1. ordered ZnSe₀.₂₅S₀.₂₅Te₀.₅ in P3m1, trigonal, (1,1) superlattice: PBE+D3(BJ) volume 24.6 Å³/atom